First-principles data

RhCl2(NH2) → RhCl2 + NH2 (gas phase) / r2SCAN-D4//ωB97X-D3(BJ) (remark: not checked against measurements; a ground state's spin is unsure) / bond dissociation energy at 0 K 2.31 eV
a-InGaZnO4 at a low density of 5.53 g/cm³, Zn atom (bonded to 5 O; 3.97 Å from the defect) at interstitial H (charge -1; as a hydroxyl; nearest metals Ga at 2.3 Å, Ga at 2.4 Å, Ga at 3.0 Å, Ga at 3.0 Å and Ga at 3.1 Å) / LAK on r2SCAN geometries (remark: such values missed their lab check; a learned potential made the glass; metals trap two of the electrons, and in HSE06 such forms are almost never as stable as charge +1; includes a lasting rearrangement of the glass; the sign means little, as η is near 1) / quadrupole coupling C_Q of ⁶⁷Zn 11.5 MHz
P substituting for Ni at the Σ3 (112)[1-10] symmetric tilt grain boundary in CsCl-type NiAl, 1.24 solute atoms per nm² / r2SCAN + Landauer transport (remark: this method missed its lab check on pure metals' clean boundaries; may not be converged) / specific resistance added to the clean boundary's 0.186 fΩ m² / specific resistance 0.477 fΩ m² / mean electron reflection probability 33.3 % / Landauer conductance per area 0.6983 ×10¹⁵ S/m²
symmetric Σ25 (534) [11-2] tilt boundary in bcc niobium / DFT-r2SCAN (remark: not checked against measurements) / work of cleaving the perfect crystal on the boundary's planes 5.08 J/m²
Nb2Se (C2/m), r2SCAN-relaxed structure, b < c < a / DFT-HSE06 / product ρλ of resistivity and mean free path (constant mean free path, from the conductivity's mean over directions) 26.0 ×10⁻¹⁶ Ω m²
cobalt disilicide (CoSi2), A step (close-packed, with a square microfacet) on the (111) surface, CaF2-type, no reconstruction, vicinal (112) with 8.7 Å wide terraces ending in a complete Si-Co-Si trilayer, step one trilayer high, 2nd-lowest-energy edge (PBEsol, mid-range μ), stoichiometric, minimum edge CN = 5 on Si / DFT-PBEsol (remark: the same calculation in r2SCAN+rVV10 missed its lab check) / step formation energy per period 1223 meV / step formation energy per length 325.5 meV/Å
In-Ga-Zn oxide (amorphous, 3:1:2 metal atomic ratio), O atom (bonded to 1 In, 1 Ga and 1 Zn; 3.42 Å from the defect) at an O vacancy holding two H (charge +2; as one H on metal and a hydroxyl; the missing O was bonded to 2 In and 1 Ga; nearest metals In at 2.1 Å, In at 2.4 Å, Ga at 2.4 Å, Ga at 3.2 Å and Zn at 3.5 Å) / LAK on r2SCAN geometries (remark: such values missed their lab check; a learned potential made the glass; the sign means little, as η is near 1) / quadrupole coupling C_Q of ¹⁷O -3.21 MHz
gaseous AlCl2(NMe3)⁺, singlet, cation of: dichloro(trimethylamine)aluminium / ωB97X-D3(BJ) / Al-Cl distance (center to ligand) 2.039 Å / Al-N distance 1.921 Å / Cl-Al-Cl angle 131 degrees / smallest Cl-Al-N angle 113 degrees / largest Cl-Al-N angle 115 degrees
gaseous NH2F, name: fluoroamine / binary-encounter-Bethe (BEB) theory on Hartree-Fock orbitals with an ωB97M-V threshold (remark: not checked against measurements) / total electron-impact ionization cross section at 12 eV 0.0315 Å² / total electron-impact ionization cross section at 15 eV 0.227 Å² / total electron-impact ionization cross section at 20 eV 0.663 Å² / total electron-impact ionization cross section at 30 eV 1.74 Å² / total electron-impact ionization cross section at 50 eV 2.92 Å² / total electron-impact ionization cross section at 70 eV 3.38 Å²
TaMo2B2 (P4/mbm), DFT-r2SCAN optimised crystal structure / HSE06 + Boltzmann transport with a constant mean free path (remark: the same calculation in r2SCAN missed its lab check) / apparent carrier density from the size of the mean Hall coefficient at 295 K 2.90 ×10²² cm⁻³ / Hall mobility at 295 K per nm of mean free path 2.02 cm²/(V s)
Σ41 (443)[1-10] symmetric tilt grain boundary in bcc Mo / RPBE (remark: the same calculation in r2SCAN missed its lab check) / grain boundary energy 1.892 J/m²
isolated slab with 3 metal-atom layers built from bulk P42/nmc Hf0.5Zr0.5O2 in the (101) orientation, indices based on a 3.6 × 3.6 × 5.2 Å unit cell, layered Hf/Zr ordering, 4 adsorbed H2O per face, 45 Å² surface cell / r2SCAN+rVV10 (remark: not checked against measurements; it may have no barrier to the lower form; only metastable) / surface stress along the cell's 7.16 Å edge (positive if tensile) -1.35 N/m / surface stress perpendicular to the cell's 7.16 Å edge (positive if tensile) 1.13 N/m / magnitude of the shear surface stress along the cell's 7.16 Å edge 0.00 N/m